Computed values

According to DFT-r2SCAN, B2Ga2Ru3 (Cmmm) ([001] axis strained uniaxially by +2.4%) has a longest Ru bond length in the first coordination shell of 2.554 Å and an avg. transverse strain εT of -0.832 %.
At the DFT-PBEsol level, Co2NiRu (Cm) (at p = 16 GPa) shows a longest Ru bond length in the first coordination shell of 2.497 Å and a (V − V0)/V0 of -5.659 %.
At the DFT-r2SCAN level, TiSi2-type Al2Ru (+1% equibiaxial strain in (001)) shows a longest Ru bond length in the first coordination shell of 2.750 Å and an out-of-plane strain ε⊥ for the (001) orientation of -0.483 %.
According to DFT-r2SCAN, IrRu5 (Cmmm) (-2% biaxial strain in the (001) plane) has a longest Ru bond length in the first coordination shell of 2.694 Å and an out-of-plane strain ε⊥ for the (001) orientation of 1.840 %.
According to DFT-r2SCAN, HfRuGe (Pnma) (+0.5% biaxial strain in the (100) plane) has a longest Ru bond length in the first coordination shell of 2.538 Å and an out-of-plane strain ε⊥ for the (100) orientation of -0.428 %.
According to DFT-PBEsol, GeRu (C2/m) ([001] axis strained uniaxially by +2%) has a longest Ru bond length in the first coordination shell of 3.170 Å.
According to DFT-r2SCAN, Ir6NiRu (Cmmm) (+1.2% biaxial strain in the (001) plane) has a longest Ru bond length in the first coordination shell of 2.727 Å and an out-of-plane strain ε⊥ for the (001) orientation of -0.693 %.
According to DFT-r2SCAN, FeO6RuSb2 (Cm) ([100] axis strained uniaxially by -3%) has a longest Ru bond length in the first coordination shell of 2.103 Å and an avg. transverse strain εT of 0.890 %.
According to DFT-r2SCAN, HfN4RuTiZr (P2/m) (+1.5% equibiaxial strain in (001)) has a longest Ru bond length in the first coordination shell of 2.213 Å and an out-of-plane strain ε⊥ for the (001) orientation of -1.471 %.
According to HSE06+D3, RuO4 (ruthenium tetraoxide) (C2/c) (at p = 2 GPa) has a longest Ru bond length in the first coordination shell of 1.669 Å and a (V − V0)/V0 of -12.42 %.
According to DFT-r2SCAN, MoRu6Co (Cmm2) (-0.8% uniaxial strain along [010]) has a longest Ru bond length in the first coordination shell of 2.781 Å and an avg. transverse strain εT of 0.211 %.
At the DFT-r2SCAN level, RuSiZr (Pnma) ([001] axis strained uniaxially by -1.2%) shows a longest Ru bond length in the first coordination shell of 2.491 Å and an avg. transverse strain εT of 0.510 %.